Calculated properties

| crystal | symmetry | case | functional | remark | conduction-band effective mass [m₀] | lab value |
|---|---|---|---|---|---|---|
| Hf₂ZrSnO₈ | No. 25 | - | PBE | - | 0.45 | - |
| Sc₂Ge₂Te₅ | No. 164 | - | GLLB-SC | - | 0.49 | - |
| high quartz (SiO₂) | - | -2% biaxial strain in the (0001) plane | GLLB-SC | - | 0.56 | SiO2 (amorphous): electron mass = 0.5 m_e (film, tunnelling effective mass, thermally grown thin oxide, Fowler-Nordheim tunnelling) |
| NaInTe₂ | No. 140 | at 2 GPa | PBEsol | - | 0.19 | - |
| CsCrP₂Se₇ | No. 5 | - | PBEsol | - | 0.33 | - |
| ordered W₀.₅Mo₀.₅S₁.₅Se₀.₅ | No. 8 | +1.5% biaxial strain in the (100) plane | PBE | - | 0.55 | - |
| Ba3SrTi2O8 | Amm2 | on the lattice of Ba3SrZr2O8 | PBEsol | doubtful | 0.72 | - |
| ordered Zr₀.₂₅Ti₀.₇₅O₂ | No. 21 | - | PBE | - | 0.69 | - |
| GdScO₃ | No. 62 | - | MS2 | - | 3.18 | - |
| AcCl₃ | No. 176 | on the lattice of AcBr3 | PBEsol | - | 1.36 | - |
| GeSn₂N₄ | No. 11 | +1% biaxial strain in the (001) plane | PBE | - | 0.10 | - |
| Hf₂ZrS₅Se | - | 2D form | PBE | doubtful | 0.47 | - |